Crystal & Symmetry & System & Theory & Remark & Result \\
\hline
ZrNbTe4 & P-3m1 & neutral interstitial H, 24-atom cell & r2SCAN+D3(BJ) & - & maximum change in position of a host atom 0.556 Å \\
AlPTe2Se2 & P1 & - & MACE-MPA-0 (machine-learned potential) & - & atomic volume 31.4 A^3/atom \\
ScRu3Sn2 & P-3m1 & neutral Sc-on-Sn antisite defect (site 1 of 3), 36-atom cell & HSEsol & - & average DOS within approximately ±0.4 eV of the Fermi level 0.316 states/eV per atom \\
Sc4RuZnGa2 & R-3m & - & PBEsol & - & average DOS within approximately ±0.4 eV of the Fermi level 0.481 states/eV per atom \\
Cs2SbOF5 & I4mm & (100) face, 6.3 Å film & HISS & doubtful: it includes the strain energy of another functional's geometry & specific surface energy 0.10 J/m² \\
CuHg2GaTe4 & I-4 & Zn substituting for Cu, 1 in 5 & LDA & doubtful & substitutional energy -0.17 eV \\
SrAuP & I-4m2 & neutral P-on-Au antisite, 30-atom cell & vdW-DF2 & - & average DOS within approximately ±0.4 eV of the Fermi level 0.249 states/eV per atom \\
MnFe4Al3 & P4/mmm & Zn substituting for Al (8-fold site), 1 in 12 & PBEsol & - & cell length a 2.806 Å; c-axis length 11.40 Å; average distance from the dopant site to its 8 nearest neighbors 2.440 Å; change in cell volume per atom 0.159 % \\
BiSb5Se4S2Te3 & P1 & - & rev-vdW-DF2 & - & atomic volume 28.7 A^3/atom \\
chromium(III) selenide (Cr2Se3) & P-31c & Ni-for-Cr substitution (site 2 of 3), 1 in 16 & SOGGA11 & doubtful: the average over energy may be far from the value at the Fermi level itself, and can even change the other way & spin polarization P close to the Fermi level 68.68 % \\
ZrTeS4 & P2/m & nanosheet, 1 layer & r2SCAN+D3(BJ) & - & E_vac − E_CBM 4.75 eV \\
CdC4N2H4Cl2 & C2/m & Te-for-Cl substitution, 1 in 4 & HSE06 & - & substitutional energy 2.82 eV \\
Ti5C3P2 & R-3m & neutral Ti vacancy defect (site 2 of 3), 40-atom cell, from the pure elements & HSE06 & doubtful: it includes the strain energy of another functional's geometry & formation enthalpy 6.05 eV \\
FeCoGa & I4mm & (100) face, 4.3 Å film & PBEsol & - & average nearest-neighbor distance ⟨dNN⟩ 2.369 Å; vertical distance between the film's topmost and bottommost nuclei 3.426 Å; shortest interatomic contact 2.279 Å \\
BaGeP2 & I-42d & (110) face, 20.3 Å film & r2SCAN+SOC & - & calculated E_gap 0.97 eV \\
Pd8InGa2 & Immm & - & PET-OMAD-S (machine-learned potential) & - & atomic volume 15.2 A^3/atom \\
SrGa2Te4 & Cccm & neutral Sr vacancy defect, 28-atom cell, from the pure elements & optB88-vdW & doubtful: it includes the strain energy of another functional's geometry & formation enthalpy 5.41 eV \\
TaNbVW & - & slab cut parallel to the (110) plane, about 11 Å thick, with Mo for the outermost Nb & HSE06 & - & calculated E_gap 0.00 eV \\
YRh2NiB & P2/m & - & r2SCAN & - & cell length a 3.973 Å; b-axis lattice constant 4.180 Å; c-axis length 4.179 Å \\
Ni5Co2Cu4 & Cm & - & r2SCAN & - & magnetic moment 0.60 Bohr magnetons per atom \\
TiTaWAl & P4mm & (110) face, 4.6 Å film & HSE06 & doubtful & workfunction 4.94 eV \\
Co5Al6 & C2/m & Fe substituting for Co (14-fold site), 1 in 15 & r2SCAN & - & substitutional energy 0.71 eV \\
IrNiGe2Si2 & R-3m & neutral Ir vacancy defect, 24-atom cell, from the pure elements & PET-OMat-S (machine-learned potential) & - & formation enthalpy 1.79 eV \\
GdO2 & C2/m & (010) face, 5.8 Å film & HISS & - & E_vac − E_CBM 0.98 eV \\
Mn5FeCo6 & Cmmm & - & PBEsol & - & longitudinal sound speed in the polycrystalline material 6.656 km/s; isotropic aggregate VS 3.672 km/s; Debye temperature from elastic constants 546.2 K \\
ScAlN2 & P2/m & neutral Al vacancy defect (site 1 of 2), 48-atom cell, from the pure elements & LDA & doubtful: it includes the strain energy of another functional's geometry & formation enthalpy 7.66 eV \\
PdSn4 & C2/m & Sb-for-Sn substitution (site 3 of 3), 1 in 24 & PBEsol & - & substitutional energy 0.19 eV \\
C11b Ti2Pd & - & Lu-for-Ti substitution, 1 in 18 & WC & - & average DOS within approximately ±0.4 eV of the Fermi level 0.813 states/eV per atom \\
Ni7In3 & C2/m & - & HSE06 & doubtful: it includes the strain energy of another functional's geometry & E_f -0.05 eV per atom \\
NbRu3Ni2Al4 & Amm2 & (010) face, 4.2 Å film & r2SCAN & doubtful & average DOS within approximately ±0.2 eV of the Fermi level 0.659 states/eV per atom \\
GdPtSi & I41md & (110) face, 4.3 Å film & PBEsol & - & workfunction 3.51 eV \\
Co3Pd5 & P4/mmm & Ir substituting for Co (site 2 of 2), 8.33% Ir & LDA & - & average DOS within approximately ±0.4 eV of the Fermi level 1.225 states/eV per atom; spin polarization P close to the Fermi level -57.04 %; net spin magnetisation per cell 27.61 μB; highest spin moment of any atom 2.001 μB \\